First-principles data

Task: estimate the ωB97M-V//ωB97X-D3(BJ) result for the Cl⁻ + CFClBr⁺ ion-pair channel of gas-phase CFCl2Br under electron impact (remark: not checked against measurements).
Answer: thermochemical threshold energy at 0 K 7.65 eV

Task: estimate the r2SCAN+rVV10 result for the band of the antisymmetric C-H stretch of CH3 bonded to N (the lower in wavenumber of 2 such; 3 modes per cell) at the reacting site before the step O-H* + O-Hf(NEtMe)3* → (O)2Hf(NEtMe)2* + HNEtMe (earlier: Hf(NEtMe)4 binds at O-H and loses NEtMe as HNEtMe) on amorphous SiO2 with 4.1 OH/nm² (in-plane cell area of 1.5 nm²) (remark: not checked against measurements; one small patch, and a learned potential made the glass).
Answer: infrared intensity (per cell, field normal to the surface) 3.8 km/mol

Task: estimate the PBE0-D3(BJ)/SMD//B3LYP-D4 with no outer waters and a literature proton hydration energy result for the aqueous equilibrium [Al(C3H2O4)(H2O)4]⁺ ⇌ [Al(C3H2O4)(OH)(H2O)3] + H⁺ (ligand, in any protonation state: malonate) (remark: the same calculation in ωB97M-V/SMD missed its lab check; the method's mean absolute error on like measurements is 4.1 log units).
Answer: pKa at 25 °C 3.7

Q: What does RPBE//rev-vdW-DF2 give for splitting of CCH2CH2CCCHCHC* into co-products CCH2CH2C* and CCHCHC* on the (111) face of iridium?
A: The activation barrier from the adsorbed reactant is 1.59 eV.